| crystal | symmetry | case | method | remark | result |
|---|---|---|---|---|---|
| amorphous 5:1:6 indium-gallium-zinc oxide | - | In atom (neighbours O at 2.11, 2.12, 2.13, 2.15 and 2.25 Å; nearest metal Zn at 2.99 Å; 2.02 Å from the defect) at an O vacancy holding one H (charge 0; as H on metal; the missing O was bonded to 2 In and 2 Zn; nearest metals In at 1.8 Å, In at 2.0 Å, In at 2.5 Å, Zn at 2.5 Å and Zn at 2.8 Å) | LAK on r2SCAN geometries | not checked against measurements; a learned potential made the glass; it may ionize in a larger cell; the isotropic part lacks core polarization; this form is never the stable one in HSE06 | isotropic ¹¹⁵In hyperfine coupling 736 MHz; principal ¹¹⁵In hyperfine value (smallest in size) 691 MHz; principal ¹¹⁵In hyperfine value (middle in size) 694 MHz; principal ¹¹⁵In hyperfine value (largest in size) 822 MHz |
| dissociative attachment process e + SnClBr2 → Br + SnClBr⁻ in the gas phase | - | - | B2GP-PLYP-D3(BJ)//ωB97X-D3(BJ) | not checked against measurements | thermochemical threshold energy at 0 K -0.29 eV |
| atomic I adsorbed on hydroxylated α-Al2O3(0001), with 15.3 bridging OH per nm² | - | coverage 0.73 per nm² | r2SCAN+rVV10 | - | shortest bond from adsorbate I to surface O 2.63 Å; shortest hydrogen bond (O-H···I, from the surface's H to the acceptor) 2.83 Å |
| Σ33 (225)[1-10] symmetric tilt grain boundary in fcc Al | - | - | r2SCAN + Landauer transport | this method missed its lab check; a lower structure may exist; may depend on the cell's size; the boundary changed form in its last relaxation | specific resistance 0.396 fΩ m²; mean electron reflection probability 36.1 %; Landauer conductance per area 0.9121 ×10¹⁵ S/m² |
| hydrogen-terminated Ge(110) surface | - | reaction H* + H* → H2(g) (recombinative desorption) at two top atoms that surface each other across a trough (Ge-H and Ge-H), 1.36 nm² cell | HSE06-D3(BJ)//r2SCAN+rVV10 | not checked against measurements | reaction energy (to the separated products) 1.74 eV; reaction energy (to the adsorbed products, before desorption) 1.69 eV; desorption energy of the gaseous product 0.05 eV |
| Ag at the Cu(111)/TiN(111) coincidence interface with Ti-terminated TiN | - | one solute atom per 0.66 nm², matched at 4:3 surface cells, rotated by 30°, TiN strained by -2.4% and -2.4% | r2SCAN | not checked against measurements; an idealized interface, with no sites tried inside the TiN | segregation energy from a substitutional site in bulk Cu (negative if bound) (most stable site) -0.03 eV |
| polar Pca2₁ Hf0.5Zr0.5O2 containing La on 6.25% of cation sites together with compensating O-site vacancies on 1.56% of O sites | - | clamped to the polar phase's (001) plane at +3% biaxial strain, in its own lowest orientation, one quasi-random Hf15Zr15La2O63 cell | HSE06 on r2SCAN+rVV10 geometries | not checked against measurements | calculated band gap (counting any defect levels) 5.05 eV |
| Al4Ca | I4/mmm | 0.2 at.% excess Ca | r2SCAN + transition-state theory with r2SCAN vibrations | this method missed its lab check on diffusion in compounds; a lower path may exist | Arrhenius activation energy at 300 °C of the net-transport (not tracer) diffusivity of Ca (along c) 2.37 eV; log10 of the net-transport (not tracer) diffusivity of Ca in cm²/s at 100 °C (along c) -33.3; log10 of the net-transport (not tracer) diffusivity of Ca in cm²/s at 300 °C (along c) -22.2; log10 of the net-transport (not tracer) diffusivity of Ca in cm²/s at 400 °C (along c) -19.1; prefactor of the net-transport (not tracer) diffusivity of Ca (along c) 0.04 cm²/s; activation volume of the net-transport (not tracer) diffusivity of Ca (along c) 0.83 atomic volumes |
| a Ga dangling bond (backed by three N) near the interface of Al2SiO5 on GaN(0001) | - | 0.9 Å into the GaN from interface 1, the Ga face, (0001), of GaN against Al2SiO5, total charge 0, reaction: Ga• + HF → Ga-F + H | HISS | one path at one site in one model; not checked against measurements | energy of the initial state relative to the neutral dangling bond alone and HF in the gas 1.23 eV; energy of the transition state relative to the neutral dangling bond alone and HF in the gas 1.40 eV; energy of the final state relative to the neutral dangling bond alone and HF in the gas 0.74 eV; reaction energy from separated reactants to separated products 0.42 eV |
| interstitial O in a stack of monoclinic HfO2(010) sandwiched between Mo(110) electrodes | - | 3.4 Å inside the electrode from interface 1, 9.4×10¹³ per cm² | PBEsol | one site in one model; only its sign was checked against measurements | shift of the electron barrier (positive if the effective work function rises) 0.01 eV |
| amorphous 1:3:2 indium-gallium-zinc oxide | - | O atom (bonded to 2 Ga and 2 Zn; 2.94 Å from the defect) at an O vacancy (charge 0; the missing O was bonded to 1 In, 1 Ga and 1 Zn; nearest metals Zn at 1.5 Å, Ga at 1.6 Å, In at 2.5 Å, Ga at 3.1 Å and Ga at 3.1 Å) | LAK on r2SCAN geometries | such values missed their lab check; a learned potential made the glass | quadrupole coupling C_Q of ¹⁷O -2.59 MHz |
| gas-phase ion-pair formation e⁻ + GeF4(NCMe) → GeF4⁻ + MeCN⁺ + e⁻ | - | NCMe: acetonitrile | B2GP-PLYP-D3(BJ)//ωB97X-D3(BJ) | not checked against measurements | thermochemical threshold energy at 0 K 11.01 eV |